Measurements on ZnMoO4 (P-1) find a density of 4.34 g/cm³. Calculations on wolframite-type zinc molybdate with r2SCAN+D4 yield a crystallographic density D_x of 5.78 g/cc and an E_hull (compound itself excluded from the hull) of -42 meV/atom.

Calculations on Ca2 Pt2 Sb1 (C2/c, #15) with r2SCAN yield an E_form of -1.07 eV/atom.

Calculations on vanadium pentoxide (V₂O₅) (P2₁2₁2₁, #19) with r2SCAN yield a total magnetic moment per atom of 0.00 μB/atom.

With PBEsol, we obtain for Cu1 Y1 (Pm3̄m, #221) a total magnetic moment per atom of 0.00 μB/atom.